Calculated properties

formula  symmetry  case  method  lattice thermal conductivity κ$_L$ of an individual 100 nm crystallite along the a axis [W/mK]  lattice thermal conductivity along the b axis within a single 100 nm grain [W/mK]  c-axis lattice thermal conductivity of a single 100 nm grain [W/mK]
SrCu(TeO$_3$)$_2$  C2/c  for T = 600 K  r2SCAN  0.88  1.6  1.2
CuAl$_3$P$_2$Se$_2$  P-4m2  for T = 300 K  r2SCAN  6.6  6.6  1.5
BaFe$_2$(PO$_4$)$_2$  P1  for T = 300 K  r2SCAN+U  2.8  3.0  1.5
Ho2SiO4S  Pbcm  at 600 K  r2SCAN  1.4  2.4  1.4
Ca$_2$AgRuO$_6$  R3  for T = 600 K  r2SCAN  1.9  1.9  1.6
Si$_2$BP  I-42d  for T = 300 K  r2SCAN  44  44  37
NiCo3O8  R-3m  at 300 K  r2SCAN+U+rVV10  85  85  2.6
Sc$_2$WO$_6$  P321  for T = 300 K  r2SCAN  2.7  2.7  2.9